First-principles data

Ga3AlIn2N6 (P31m), (10-10) surface, 9.9 Å film; optB88-vdW; CBM depth below vacuum 4.3 eV
Si2N2O (disilicon dinitride oxide) (Cmc21), Si-site Ga, 1/12 substitution; PBE; length of lattice vector a 9.050 angstrom; lattice constant b 5.578 angstrom; c lattice constant 4.944 angstrom; average bond length at the dopant site (4 nearest neighbors) 1.886 angstrom; relative change in volume per atom 2.500 %
Mo3Al (Immm), (010) surface, 8.8 Å film; revPBE (remark: doubtful: it includes the strain energy of another functional's geometry); γ_surf 2.3 J/m²
alpha-cristobalite-like CO2 (P41212), (001) surface, 12.7 Å film; HSE06; calculated lowest direct band-gap energy E_dir 7.850 eV